SiH3N(CH3)2 adsorbed on Si-terminated Mo3Si(110) precovered with 7.4 Br per nm², 1.35 nm² cell by rev-vdW-DF2 => C-N bond length of the adsorbed species 1.46 angstrom, N-Si bond length of the adsorbed species 1.74 angstrom, longest Si-H bond length in the adsorbate 1.50 angstrom